Compound & Space group & System & Theory & Result \\
\hline
Ca3Ag3As2P & P-62c & - & DFT-PBEsol & mass density 5.726 g/cm^3; nearest-neighbor distance averaged over all atoms 2.751 Å; lattice constant a 7.041 Å; cell parameter along the c axis 8.439 Å; average bond length from P to its 9 closest atoms 2.866 Å; average bond length from As to its 9 closest atoms 2.860 Å \\
HfTaSe4 & P2/m & sheet, 2 layers & PBE+D3(BJ) & cleavage energy 0.56 J/m² \\